DFT results

Calculations on a surface Ir atom (bonded to 9 Ir, and to Cl of the adsorbate; 0.1 Å above the adsorbate-free surface's top heavy atom; one of 2 alike) beside intact adsorbed AlCl3 on bare Ir(111) (coverage 0.98 per nm²) with RPBE ΔSCF on r²SCAN+rVV10 geometries (remark: its lab check passed, but had no case like this) yield an Ir 4f7/2 BE (vs. E_F, one-point calibration to experiment) of 60.58 eV and an Ir 4f7/2 BE shift from the substrate signal of -0.23 eV.